First-principles data

tetragonal YScInN3 (I4mm, No. 107) | WC | orientationally averaged effective hole mass (harmonic average) 0.365 mₑ